{"compound": "BiSbSTe2", "system": "2D slab", "method": "HSE06", "calculated smallest direct gap [eV]": 1.464}
{"compound": "L12 Ni3Ge", "space_group": "Pm-3m", "method": "PBEsol", "lowest optical phonon at the zone centre (negative if imaginary) [cm⁻¹]": 171.9}
{"compound": "Mg3SeTe2", "space_group": "P3m1", "method": "r²SCAN+D4", "calculated smallest direct gap [eV]": 2.539}
{"compound": "Sb2S2Te", "space_group": "I4/mmm", "system": "at 4 GPa", "method": "PBE+D3(BJ)", "remark": "doubtful", "density of states within about 0.2 eV of the Fermi level [states/eV per atom]": 0.112}
{"compound": "CuF2", "system": "2D slab, lattice fixed to that of AgF2", "method": "PBEsol", "spin polarisation near the Fermi level [%]": -16.28, "largest spin moment on one atom [μB]": 0.636}
{"compound": "wurtzite AlSb", "method": "PBEsol", "formation energy [eV/atom]": -0.11, "lab value": "AlSb (cubic, F-43m): formation enthalpy -50.2 kJ/mol (298 K)"}
{"compound": "Hg6SeS2Te3", "space_group": "P31m", "method": "PBE", "remark": "doubtful", "formation energy [eV/atom]": -0.17}
{"compound": "IrAl3", "space_group": "Pm-3m", "method": "PBEsol", "lowest optical phonon at the zone centre (negative if imaginary) [cm⁻¹]": 135.4}
{"compound": "ScInAl2O6", "space_group": "R3", "method": "PBE", "volume [Å³/atom]": 10.3}
{"compound": "AlGaP2S8", "space_group": "C2", "method": "PBEsol", "hole mass (harmonic mean over directions) [m_e]": 0.692, "shear modulus (Hill average) [GPa]": 16.92, "Young's modulus (Hill average) [GPa]": 40.81, "Poisson's ratio (Hill average)": 0.206, "longitudinal speed of sound in a polycrystal [km/s]": 4.157}
{"compound": "AgNiCu2Al4", "space_group": "Pmmm", "method": "PBEsol", "density of states within about 0.2 eV of the Fermi level [states/eV per atom]": 0.238}
{"compound": "Mg2SSe", "space_group": "R-3m", "system": "+2.4% (11-20) biaxial strain", "method": "PET-OMat-S (machine-learned potential)", "energy relative to the unstrained cell [meV/atom]": 9.164, "mean in-plane stress, positive in tension [GPa]": 3.101}
{"compound": "In5P2As3", "space_group": "R3m", "method": "PBEsol", "remark": "doubtful: it includes the strain energy of another functional's geometry", "formation energy [eV/atom]": -0.18}
{"compound": "WTiO4", "space_group": "Cmmm", "system": "sheared by +3.38% between the [100] and [010] axes", "method": "PET-OMat-S (machine-learned potential)", "remark": "doubtful: it relaxed to a cell whose proportions differ from the given one's by over 8%", "energy relative to the unstrained cell [meV/atom]": 1.624, "shear stress [GPa]": 1.308}
{"compound": "Al3In", "space_group": "Pm-3m", "system": "+1.5% (111) biaxial strain", "method": "r²SCAN", "remark": "doubtful", "mean Fermi velocity [10⁵ m/s]": 12.90, "energy relative to the unstrained cell [meV/atom]": 1.802}
{"compound": "Sn3Ge", "space_group": "P-4m2", "method": "r²SCAN", "volume [Å³/atom]": 32.0}